Simulation summary

crystal  symmetry  theory  ⟨V_Bader⟩(Ta) [Å^3]  ⟨V_Bader⟩(Mo) [Å^3]  ⟨V_Bader⟩(Pt) [Å^3]
intermetallic TaMoPt6  Pmm2  r²SCAN  11.7  12.2  16.5